Calculated properties

[PBEsol] W2NbSb (space group P4_2/mmc, No. 131): average volume per atom = 16.9 Å^3/atom
[r²SCAN] Cd3Mg4S6Se (space group R3m, No. 160): mass per unit volume = 3.442 g/cm³, mean nearest-neighbour distance = 2.481 Å, cell parameter a = 4.099 Å, lattice constant c = 70.22 Å, mean distance d_avg of the 4 nearest atoms from the Mg site = 2.490 Å
[PBEsol] In2GaAl2Sb5 (space group Imm2) (remark: doubtful: the gap is so narrow that the bands may be inverted): average electron effective mass = 0.03 m0
[HSE06+BSE] RbBTiO4 (space group F-43m, No. 216): binding energy Eb of the lowest-energy direct exciton = 1.726 eV, first bright exciton energy EX = 4.377 eV, n_BSE(589 nm) = 1.848
[MACE-MPA-0 (machine-learned potential)] HfTiAu (space group P4/nmm, No. 129): shear modulus (VRH average) = 46.73 GPa, E_Hill = 126.0 GPa, elastic stiffness constant C11 = 197.4 GPa, elastic stiffness constant C12 = 90.11 GPa, elastic stiffness constant C13 = 129.9 GPa, elastic stiffness constant C33 = 149.5 GPa
[B1WC] CdHg4Se5 (space group I-4, No. 82): calculated minimum vertical band gap = 0.371 eV
[r²SCAN] BaCaZnSb2 (space group Cmc2_1, No. 36): average volume per atom = 31.7 Å^3/atom
[PBEsol] Li2BaSnO4 (space group I-42m, No. 121) (remark: doubtful): harmonic average of the effective mass of holes over crystal directions = 1.410 m0